Computed values

We ran r2SCAN+rVV10 on the reaction Al (adatom) + Si (top layer) → Al (top layer) + Si (adatom) (incorporation of an adatom) on bare Si(001)-(2×1) surface, biaxial strain −1.5% (2.29 nm² surface cell) (remark: not checked against measurements) and found that its incorporation energy (negative if favourable) is 0.03 eV. When F in an interstitial position (F_i) in copper dialuminide [I4/mcm] (theta-phase crystal structure, 96 atomic sites per supercell) is calculated with r²SCAN (remark: leaves out electrons at density maxima between the atoms), the Bader charge of F is -1.02 e. When the gas-phase dissociative ionization e⁻ + MgH(OMe) → MgH⁺ + OCH3 + 2 e⁻ is calculated with r2SCAN-D4//ωB97X-D3(BJ) (remark: not checked against measurements), the thermochemical threshold energy at 0 K is 10.96 eV. When the SiN(a) → N(a) + Si(a) dissociation step on the Rh(211) facet is calculated with harmonic transition-state theory on RPBE//rev-vdW-DF2, the log10 of the forward rate constant in s⁻¹ (200 °C) is 5.5, the log10 of the forward rate constant in s⁻¹ (300 °C) is 6.9, the log10 of the forward rate constant in s⁻¹ (400 °C) is 7.8 and the log10 of the backward rate constant in s⁻¹ (300 °C, per site at unit coverages) is 1.9.